Simulation summary

intermetallic LaPd₄Al in Cmmm, scandium on the lanthanum site (Sc_La), site fraction 1/6
functional: r2SCAN+SOC
remark: doubtful: it includes the strain energy of another functional's geometry
substitution energy: 1.09 eV

intermetallic TaRuRh₂ in P4/mmm, platinum on the ruthenium site (Pt_Ru), site fraction 1/8
functional: r2SCAN+SOC
remark: doubtful: it includes the strain energy of another functional's geometry
substitution energy: -1.06 eV

C3 Hf5 N4 Zr2 in Cm, oxygen on the nitrogen site (O_N) (site 3 of 4), site fraction 1/12
functional: MACE-MPA-0 (machine-learned potential)
substitution energy: -1.68 eV

InAlO2 in R-3m, Ti substituting for Al, 1 in 7
functional: r²SCAN
remark: doubtful
substitution energy: 0.17 eV